Computed values

We ran optPBE-vdW on triclinic CuNb₂S₅O (space group #1) and found that its electronic DOS in a window of about ±0.4 eV centered on the Fermi energy is 0.300 states/eV per atom and its energy relative to the composition-weighted average of CuNb₂O₆ and CuNb₂S₆ in their P-1 forms is 27.59 meV atom⁻¹.